Computed values

According to r2SCAN + SOC, K3Ac2BiSe6 in C2/m has a valence-band spin-splitting energy of 0.00 meV, a valence-band spin-splitting strength αv of 0.00 eV Å, a conduction band spin-splitting energy of 0.00 meV and a coefficient α of the linear-in-k spin splitting in the conduction band of 0.00 eV Å.